Calculated properties

HSE06 ΔSCF on r2SCAN+rVV10 geometries predicts that a C atom (bonded to 3 H and C; one of 3 alike) of intact adsorbed AlEt3 on Si(100)(2×1) with 0.5 ML NH$_2$ and 0.5 ML H paired on each dimer, with NH$_2$ confined to one side of the row (coverage 0.85 per nm²) (remark: its lab check passed, but had no case like this) has a C 1s BE (vs. E$_{vac}$ of the adsorbate-free surface, one-point calibration to experiment) of 288.53 eV.
r2SCAN ΔSCF on r2SCAN+rVV10 geometries predicts that a C atom (bonded to 3 H and N; one of 4 alike) of intact adsorbed SiH2(NMe2)2 on monoclinic HfO$_2$($\bar{1}$11) hydroxylated to 2.3 bridged and 2.3 terminal OH groups/nm² (coverage 0.76 per nm²) (remark: its lab check passed, but had no case like this; a bond of the surface opens) has a C 1s BE (vs. E$_{vac}$ of the adsorbate-free surface, one-point calibration to experiment) of 290.46 eV.
HSE06 ΔSCF on r2SCAN+rVV10 geometries predicts that a C atom (in C3H7O; bonded to 3 H and C; one of 2 alike) of reacted AlMe2(OiPr) (split into Al (on N), 2 × CH3 (on Si) and C3H7O (on Si)) on bare β-Si3N4(0001) (coverage 0.67 per nm²) (remark: its lab check passed, but had no case like this; the surface is metastable, as it has a lower form; other products may be lower) has a C 1s BE (vs. E$_{vac}$ of the adsorbate-free surface, one-point calibration to experiment) of 289.83 eV.
r2SCAN ΔSCF on r2SCAN+rVV10 geometries gives a C atom (bonded to H, O and 2 C; one of 4 alike) of intact adsorbed Ti(OiPr)4 on a-Al$_2$O$_3$ functionalized with OH at 7.2 groups/nm² (coverage 0.45 per nm²) (remark: its lab check passed, but had no case like this; one small patch, and a learned potential made the glass; the surface is metastable, as it has a lower form; a bond of the surface opens) a C 1s BE (vs. E$_{vac}$ of the adsorbate-free surface, one-point calibration to experiment) of 291.66 eV.
PBEsol ΔSCF on r2SCAN+rVV10 geometries predicts that a C atom (bonded to H, O and C, and to N of the surface) of intact adsorbed butanal on amorphous Si$_2$N$_2$O (NH$_2$: 1.7 nm⁻², OH: 3.4 nm⁻², NH: 3.4 nm⁻²) (coverage 0.85 per nm²) (remark: its lab check passed, but had no case like this; one small patch, and a learned potential made the glass; the surface is metastable, as it has a lower form) has a C 1s BE (vs. E$_{vac}$ of the adsorbate-free surface, one-point calibration to experiment) of 292.42 eV.
r2SCAN ΔSCF on r2SCAN+rVV10 geometries gives a C atom (bonded to 3 H and C; C-C 1.49 Å) of intact adsorbed acetylacetone (enol) on bare (010)-oriented β-Ga$_2$O$_3$ surface (coverage 0.73 per nm²) (remark: its lab check passed, but had no case like this; the surface is metastable, as it has a lower form; at best metastable, as a reacted form is lower; a bond of the surface opens) a C 1s BE (vs. E$_{vac}$ of the adsorbate-free surface, one-point calibration to experiment) of 290.82 eV.
RPBE ΔSCF on r2SCAN+rVV10 geometries predicts that a C atom (bonded to 2 H, O and C; one of 3 alike) of intact adsorbed (3-aminopropyl)triethoxysilane on 1 ML H(fcc)/Ru(0001) (coverage 0.63 per nm²) (remark: its lab check passed, but had no case like this; at best metastable, as a reacted form is lower) has a C 1s core-level binding energy (CLBE, Fermi-level reference, aligned to one measured peak) of 286.35 eV.
r2SCAN ΔSCF on r2SCAN+rVV10 geometries predicts that a C atom (bonded to 2 H and 2 C) of intact adsorbed (3-aminopropyl)triethoxysilane on hydroxylated monoclinic ZrO$_2$($\bar{1}$11) surface (4.5 bridging OH/nm²) (coverage 0.75 per nm²) (remark: its lab check passed, but had no case like this; a bond of the surface opens) has a C 1s BE (vs. E$_{vac}$ of the adsorbate-free surface, one-point calibration to experiment) of 290.14 eV.
HSE06 ΔSCF on r2SCAN+rVV10 geometries gives a C atom (bonded to 3 H and C; C-C 1.52 Å) of intact adsorbed SiH3(NiPr2) on clean AlN(10$\bar{1}$0) surface (coverage 1.08 per nm²) (remark: its lab check passed, but had no case like this; at best metastable, as a reacted form is lower) a C 1s BE (vs. E$_{vac}$ of the adsorbate-free surface, one-point calibration to experiment) of 290.10 eV.
PBEsol ΔSCF on r2SCAN+rVV10 geometries predicts that a C atom (in CH3; bonded to 3 H, and to Si of the surface) of reacted InMe3 (split into CH3In (on Ge and Si), CH3 (on Ge) and CH3 (on Si)) on uncovered (100) face of Si$_{0.5}$Ge$_{0.5}$, reconstructed into asymmetric dimers with primitive (2×2) periodicity (coverage 0.82 per nm²) (remark: its lab check passed, but had no case like this; one random arrangement of the alloy; other products may be lower) has a C 1s BE (vs. E$_{vac}$ of the adsorbate-free surface, one-point calibration to experiment) of 288.87 eV.
PBEsol ΔSCF on r2SCAN+rVV10 geometries gives a C atom (in C4H13N2OSn; bonded to 3 H and N; one of 4 alike) of the adsorbed product of the step O-Sn(NMe2)3* + H2O → O-Sn(NMe2)2(OH)* + HNMe2 (earlier: Sn(NMe2)4 binds at O-H and loses NMe2 as HNMe2) on hydroxylated w-ZnO(0001) with a bridging OH coverage of 5.6 nm⁻² (coverage 0.92 per nm²) (remark: its lab check passed, but had no case like this; the slab has an unscreened polarization field; the slab's own field lowers the top's lines by roughly 0.2 eV against the substrate's; the product may have lower forms) a C 1s BE (vs. E$_{vac}$ of the adsorbate-free surface, one-point calibration to experiment) of 288.76 eV.
PBEsol ΔSCF on r2SCAN+rVV10 geometries predicts that a C atom (bonded to H, 2 C and Ru; C-C 1.44 to 1.49 Å, C-Ru 2.22 Å; one of 2 alike) of intact adsorbed Ru(EtCp)2 on bare Ge(100), with buckled dimers (p(2×2)) (coverage 0.78 per nm²) (remark: its lab check passed, but had no case like this; partly dissociated, with a bond stretched by over 18%) has a C 1s BE (vs. E$_{vac}$ of the adsorbate-free surface, one-point calibration to experiment) of 289.01 eV.